tetragonal ScNi<sub>5</sub>As (space group P4/mmm) by r2SCAN meta-GGA → unscreened free-electron (Drude) plasma energy 2.67 eV, lowest principal unscreened plasma frequency 2.50 eV, lowest plasmon frequency 12.19 eV, localized surface plasmon resonance quality factor −ε<sub>1</sub>/ε<sub>2</sub> at 633 nm 0.34, solar absorptivity of the opaque material 40 %, T<sub>vis</sub> of a 10 nm film 21 %
tetragonal WCr<sub>2</sub>Ga (space group P4/mmm) by r2SCAN meta-GGA → main component V<sub>zz</sub> of the EFG tensor at Ga -3.51 ×10²¹ V/m², EFG asymmetry (Ga) 0.00, unsigned quadrupole coupling constant (QCC) of Ga 14.5 MHz, maximum gallium nuclear quadrupole resonance (NQR) frequency 7.26 MHz